First-principles data

Within rev-vdW-DF2, Ti$_{2}$CuH$_{2}$ (I4/mmm) is found to have a density of 5.36 g/cc, an E$_{hull}$ (compound itself excluded from the hull) of 54 meV/atom and a density of states at the Fermi level of 0.69 per eV per atom.
Cs$_{3}$OCl (Pnma) was studied in PBE, where its density equals 4.07 g/cc, its E$_{hull}$ (compound itself excluded from the hull) equals 0 meV/atom and its cohesion energy equals 2.73 eV/atom.
Within r2SCAN+U, CoFeVO$_{5}$ (C2/m) is found to have a density of 3.94 g/cc and an E$_{hull}$ (compound itself excluded from the hull) of 37 meV/atom.
Within r2SCAN, LaCuSe$_{2}$ (P2$_{1}$/c) is found to have a density of 6.40 g/cc, an E$_{hull}$ (compound itself excluded from the hull) of -17 meV/atom and a cohesion energy of 4.76 eV/atom. When LaCuSe2 (P21/c) is measured, the density is 6.65 g/cm³ (monoclinic, X-ray).
BeB$_{2}$N$_{2}$ (P6$_{3}$/mmc) was studied in r2SCAN, where its density equals 3.20 g/cc, its E$_{hull}$ (compound itself excluded from the hull) equals 512 meV/atom and its cohesion energy equals 5.79 eV/atom.
RbScOF2 (I4/mmm) was studied in PBE, where its density equals 4.00 g/cc, its E$_{hull}$ (compound itself excluded from the hull) equals 85 meV/atom and its cohesion energy equals 5.36 eV/atom.
Within r2SCAN, LiAgCrO$_{4}$ (Cmcm) is found to have a density of 4.46 g/cc, an E$_{hull}$ (compound itself excluded from the hull) of 37 meV/atom and a cohesion energy of 4.38 eV/atom.
Within PBE, TaOsSi (Pnma) is found to have a density of 14.71 g/cc, an E$_{hull}$ (compound itself excluded from the hull) of -126 meV/atom, a cohesion energy of 7.59 eV/atom and a density of states at the Fermi level of 0.63 per eV per atom.
Within r2SCAN, CdNiPt$_{2}$O$_{6}$ (Cmmm) is found to have a density of 9.77 g/cc, an E$_{hull}$ (compound itself excluded from the hull) of 0 meV/atom and a cohesion energy of 4.33 eV/atom.
Within r2SCAN+rVV10, NaTe (Pbam) is found to have a density of 4.43 g/cc, an E$_{hull}$ (compound itself excluded from the hull) of 46 meV/atom and a cohesion energy of 2.62 eV/atom.
RhTeBr (P3m1) was studied in PBE, where its density equals 5.83 g/cc, its E$_{hull}$ (compound itself excluded from the hull) equals 8 meV/atom and its cohesion energy equals 3.61 eV/atom.
Within r2SCAN, Sr2Ga3Si (P-6m2) is found to have a density of 4.61 g/cc, a cohesion energy of 3.37 eV/atom and a density of states at the Fermi level of 0.36 per eV per atom.
CsIr$_{2}$SbAs (P4/nmm) was studied in r2SCAN, where its density equals 9.10 g/cc, its cohesion energy equals 4.54 eV/atom and its density of states at the Fermi level equals 0.28 per eV per atom.
Heusler ScNi$_{2}$Al was studied in PBE, where its density equals 5.65 g/cc, its E$_{hull}$ (compound itself excluded from the hull) equals -12 meV/atom, its cohesion energy equals 4.90 eV/atom and its density of states at the Fermi level equals 0.58 per eV per atom.
Within r2SCAN, K$_{2}$Fe$_{3}$Se$_{4}$ (Ibam) is found to have a density of 4.30 g/cc, an E$_{hull}$ (compound itself excluded from the hull) of 0 meV/atom and a cohesion energy of 3.69 eV/atom.
Within r2SCAN, K2HgS (Fm-3m) is found to have a density of 4.42 g/cc, an E$_{hull}$ (compound itself excluded from the hull) of 86 meV/atom and a cohesion energy of 2.15 eV/atom.